Computed values

PBEsol ΔSCF on r2SCAN+rVV10 geometries gives a surface Ga atom (bonded to 3 O, and to O of the adsorbate; 0.4 Å below the adsorbate-free surface's top heavy atom) beside intact adsorbed HCOOH on bare (010)-oriented β-Ga2O3 surface (at a coverage of 0.73/nm²) (remark: its lab check passed, but had no case like this; the surface is metastable, as it has a lower form; its calibration, in a metal, may not carry over; at best metastable, as a reacted form is lower; a bond of the surface opens) a BE(Ga 2p3/2) relative to E_vac of the surface prior to adsorption (single-line experimental calibration) of 1123.17 eV.
RPBE at r2SCAN's lattice gives C on the Si site adjacent to a H interstitial defect in zinc-blende Si0.5Ge0.5 (space group F-43m) (an ordered alloy, charge 0, C3v symmetry, local vibrational mode: the 2nd highest of 4, a bend or wag of H across its bond to C, 2-fold degenerate) a harmonic frequency calculated in the 64-atom host supercell with one k-point of 909 cm⁻¹.
HISS predicts that a Si vacancy near the interface of HfO2/SiO2 on Si(110) (0.8 Å into the Si from interface 1, the upper (110) face of Si against SiO2, at a site bonded to 1 O + 3 Si) (remark: one site in one model; a metastable level in HSE06; includes a wider rearrangement of the stack; the same calculation in HSE06 missed its lab check) has a Fermi energy relative to the Si VBM at which charge states +1 and 0 are equally stable of 0.07 eV.
r2SCAN with HSE06 band edges + a polaron self-interaction correction gives Zr on the C site in Si2CN4 (silicon carbodiimide nitride) (space group Aea2) a ZPL position for electron capture by a center of charge +1 of 3.70 eV, a Franck–Condon relaxation energy on electron trapping by the +1 charge state of 0.67 eV, a mean phonon energy of the q → q − 1 electron-capture transition with q = +1 of 92 meV, a S (Huang–Rhys, lower bound) for e⁻ capture at q = +1 of 7.3, a classical electron capture barrier ΔEb (initial charge +1) of 3.40 eV and a spectral width of the emission at T = 300 K (e⁻ capture, initial q = +1) of 0.60 eV.
HSE06-D3(BJ)//r2SCAN+rVV10 predicts that the etch step (*N)(*O)2SiF + HCl(g) → (*N)(*O)SiClF + *OH (HCl breaking the Si-O back bond) on amorphous Si2N2O with 1.7 NH2, 3.4 OH and 3.4 NH per nm² (at the Si that starts bonded to F at 1.59, O at 1.62, O at 1.62 and N at 1.70 Å, whose 1.62 Å bond breaks, 1.18 nm² cell) (remark: its edge-sharing tetrahedra may be unusually reactive; one patch of a glass that a learned potential made; one site of one small amorphous model; the surface is metastable, as it has a lower form) has a theoretical post-reaction thin-slab bandgap (products adsorbed, surface states included) of 5.28 eV.
HSE06 on r2SCAN geometries gives a Zn atom (neighbours O at 1.93, 1.94 and 1.96 Å; H at 1.70 Å; nearest metal In at 2.96 Å; 1.7 Å from the defect) at interstitial H (charge -1; as H on metal; nearest metals Zn at 1.7 Å, In at 1.9 Å, Zn at 2.5 Å, Ga at 2.9 Å and In at 3.2 Å) in a-In–Ga–Zn–O with cation ratio In:Ga:Zn = 5:1:3 (remark: such values missed their lab check; a learned potential made the glass; usually not the lowest form at this charge) a ⁶⁷Zn NMR quadrupolar coupling parameter C_Q of 19.2 MHz and an EFG tensor asymmetry of 0.34.
r2SCAN + transition-state theory gives interstitial H in non-crystalline Ga-Zn oxide of metal ratio Ga:Zn = 5:1 (realization no. 5 of the 174-atom cell) (remark: a learned potential made the glass; not checked against measurements) a hydrogen/deuterium diffusion coefficient ratio, DH/DD, at 100 °C of 3.1, a hydrogen/deuterium diffusion coefficient ratio, DH/DD, at 200 °C of 2.3 and a hydrogen/deuterium diffusion coefficient ratio, DH/DD, at 400 °C of 1.9.
r2SCAN meta-GGA predicts that Ni3Si (trinickel silicide) (space group Pm-3m) (ordered fcc (L1_2), tensile axis ∥ [110], σij = 0 except for the axial component) (remark: past the first instability in r2SCAN) has a min. phonon freq. (5% tensile strain, small-supercell q-points, excl. Γ acoustic modes, imaginary if < 0) of -1.30 THz and a min. phonon freq. (8.1% tensile strain, small-supercell q-points, excl. Γ acoustic modes, imaginary if < 0) of -2.53 THz.